HfRuCoAl [F-43m, No. 216] by PBEsol => bulk modulus K 204 GPa
ordered In0.5Ga0.5Te, In-site Ni in a sheet, 1 in 9 by r2SCAN (remark: doubtful) => electron work function 5.0 eV
BaSrNCl [R3m, No. 160] by HSE06 => ΔE_f -1.4 eV/atom
A15 Nb3Pt, Nb-site Pd, 1 in 24 by PBEsol => near-Fermi-level density of states (DOS, window half-width ≈ 0.4 eV) 0.988 states/eV per atom
CsCdZn3As3 [Pmm2], neutral As vacancy (next to 2 Cd and 2 Zn), 32-atom cell by TM (remark: doubtful: the moment doesn't fit the electron count, so bands are partly filled on this k-mesh) => total spin moment per cell 0.647 μB, maximum local spin moment 0.074 μB
MgPd2As, (001) film, about 8 Å thick (on the ordered crystal's own axes), with In for the outermost Mg by HSE06 => computed band gap E_g 0.0 eV
Ca3CoIn3Sn2 [P-62m], Cd substituting for Sn, 1 in 6 by r²SCAN+SOC => energy of substitution 0.4 eV
Cu3Si (111) [Pm-3m, No. 221], 10.4 Å film by HSE03 => near-Fermi-level density of states (DOS, window half-width ≈ 0.2 eV) 0.279 states/eV per atom
ordered Hf0.5Zr0.5S2 [C2/c, No. 15] by MACE-MPA-0+D3(BJ) (machine-learned potential) => atomic volume 22 Å³ per atom
Rh4ScSn7 [Amm2, No. 38], far pair by r2SCAN => near-Fermi-level density of states (DOS, window half-width ≈ 0.4 eV) 0.398 states/eV per atom, pair interaction energy E_int (negative values indicate attraction) 0.145 eV
ZrPtSi2 [P2_1/m, No. 11], neutral Si vacancy defect (8-fold site), 32-atom cell, from the pure elements by r²SCAN+D3(BJ)-ATM+SOC (remark: doubtful: it includes the strain energy of another functional's geometry) => E_f 1.8 eV
PtAgCu2Al6 [Cm] by HSE06 => near-Fermi-level density of states (DOS, window half-width ≈ 0.4 eV) 0.226 states/eV per atom
ordered GaP0.5Sb0.5 (010) [C2/m, No. 12], 7.3 Å film by r2SCAN => computed band gap E_g 0.0 eV
MgZn6Ga2 [Immm] by SevenNet-0 (machine-learned potential) => wavenumber of the lowest-lying optical phonon at the Brillouin zone centre (negative if imaginary) 25.91 1/cm
Hg6Zn3Cd3Se4Te8 [C2, No. 5] by r2SCAN => mean bond length at the Zn site for 4-fold coordination 2.574 Å, mean bond length at the Cd site for 4-fold coordination 2.765 Å
Co4Ni2Cu [P3m1, No. 156], Co-site Ru (site 6 of 8), 12.5% Ru by r2SCAN => near-Fermi-level density of states (DOS, window half-width ≈ 0.4 eV) 0.872 states/eV per atom, spin polarization ratio near the Fermi energy -55.17 %, maximum local spin moment 2.006 μB
La4Al2O [I4/mmm] by PBEsol => elastic tensor component C33 70.88 GPa, elastic tensor component C44 2.72 GPa, Hill-averaged Poisson ratio 0.390, longitudinal acoustic velocity (polycrystalline average) 3.698 km/s, shear sound speed (polycrystalline) 1.569 km/s, Debye temperature (elastic) 175.2 K
CaCu4Zn4 (101) [I4/m, No. 87], 7.6 Å film by HSE03 (remark: doubtful) => near-Fermi-level density of states (DOS, window half-width ≈ 0.2 eV) 0.367 states/eV per atom
Mo2C [P-31m, No. 162], C-site B (site 1 of 2), 1 in 9 by PBEsol => energy of substitution 0.2 eV
MnCoAlB2 (010) [Amm2, No. 38], 5.8 Å film by HSEsol (remark: doubtful: it includes the strain energy of another functional's geometry) => surface energy 3.3 J m-2
Nb2V2CN3 (11-20) [P3m1, No. 156], 7.2 Å film by r2SCAN (remark: doubtful) => magnetization M 0.3 μB/atom
Sc3Ag4Ge2 [P31m], neutral N interstitial, 27-atom cell by vdW-DF2 => near-Fermi-level density of states (DOS, window half-width ≈ 0.4 eV) 0.496 states/eV per atom
IrAl3 [P4_2/mnm, No. 136] by PBEsol => atomic volume 17 Å³ per atom
Hf2Ti2VSe10 [C2/m, No. 12], free-standing 2D crystal, 1 layer by PBEsol+DMFT => largest long-lived d-shell local moment in the paramagnetic state 1.277 μB, max. instantaneous d moment 2.071 μB, quasiparticle mass enhancement 1/Z 1.861